{"formula": "triclinic MoOCl4", "sg": "#2", "xc": "r²SCAN+rVV10", "cell volume per atom [Å^3/atom]": 23.7}
{"formula": "YHBr2", "sg": "P63/mmc", "xc": "PBE", "calculated lowest direct bandgap [eV]": 3.79}
{"formula": "orthorhombic Ta2VCo", "sg": "#38", "xc": "r²SCAN", "calculated electronic band gap [eV]": 0.00}
{"formula": "V2O5", "sg": "C2/m", "xc": "r²SCAN+U", "E_f [eV/atom]": -2.25, "measured": "V2O5 (Pmmn): formation enthalpy = -373 kcal/mol, or -2.31 eV/atom (298 K)"}
{"formula": "Hg3Au2S4", "sg": "I222", "xc": "r²SCAN", "density [g cm⁻³]": 8.12, "cohesive energy [eV/atom]": 2.41}
{"formula": "rhombohedral Th2PaTc2", "sg": "#148", "xc": "r²SCAN", "density [g cm⁻³]": 12.42, "energy relative to competing phases [meV atom⁻¹]": 75, "cohesive energy [eV/atom]": 6.34, "DOS at the Fermi level [per eV per atom]": 1.05}
{"formula": "BaPt(CN)4", "sg": "P4/mmm", "xc": "r²SCAN", "density [g cm⁻³]": 3.39, "energy relative to competing phases [meV atom⁻¹]": 107, "cohesive energy [eV/atom]": 6.01}
{"formula": "hexagonal Nb2PtC", "sg": "#194", "xc": "r²SCAN", "cell volume per atom [Å^3/atom]": 14.3}